formula & symmetry & method & Hill shear modulus [GPa] & Hill-averaged Young's modulus [GPa] & elastic constant C11 [GPa] & elastic constant C12 [GPa] & elastic constant C13 [GPa] & elastic constant C33 [GPa] \\
\hline
rhombohedral B1 F1 Mg2 O3 & R-3c, No. 167 & PET-OMat-S (machine-learned potential) & 20.19 & 55.53 & 153.4 & 62.72 & 48.73 & 80.35 \\